First-principles data

Crystal & Space group & Case & Theory & Remark & Rigid ΔW_sep per H atom (doped minus pure crystal) [eV] & Ideal cleavage strength (rigid separation, estimated at the opening where the r2SCAN stress peaks) [GPa] & Relative change in maximum cleavage stress with respect to the pristine crystal, estimated at the separation where the r²SCAN traction peaks [%] \\
\hline
cobalt disilicide & Fm3̄m, no. 225 & (111) cleavage with H occupying interstitial sites on the fracture plane, fluorite-type structure, 2.05 H per nm² or 1 per 4 primitive cells of the plane, neutral cell, cut between atomic planes 1.53 Å apart, with Si outermost on both sides & RPBE on rescaled r²SCAN geometries & not checked against measurements; the guest affects this cut only indirectly & -0.12 & 25.2 & 0.0 \\